Crystal; Space group; Functional; Cell volume per atom [Å^3/atom]
CuAg5F6; No. 2; r²SCAN; 13.9
PtIrGe2; No. 31; r²SCAN; 15.9
C9H16O; No. 144; r²SCAN+rVV10; 7.4
ZnMn7N2; No. 123; r²SCAN; 12.1
Ru3MoY2; No. 166; r²SCAN; 18.2
C17H11N2O4Re; No. 2; r²SCAN+rVV10; 10.7
PtNiCoTi; No. 47; r²SCAN; 12.7
Sc2MnPtC; P4/mmm; r²SCAN; 15.4
Co2Y7Te2; No. 44; r²SCAN; 26.9
Li2B2S7; No. 15; r²SCAN; 19.2
Ti3AsN2; No. 194; r²SCAN; 11.7
CaBr2·H2O; No. 62; r²SCAN+rVV10; 17.0